Computed values

* Al2B2N2SbAs (Pmm2, orthorhombic): PBE+D3(BJ) formation energy referenced to the P-6m2 phases of AlBNAs and AlBNSb -0.506 meV atom⁻¹